Computed values

compound; system; method; remark; result
GaSb₃Se₂Te₄; 2D sheet; PBEsol; doubtful; CBM depth below vacuum 4.81 eV
C40 NbSi₂; -; r2SCAN; -; density of states N(E) averaged over approximately E_F ± 0.2 eV 0.362 states/eV per atom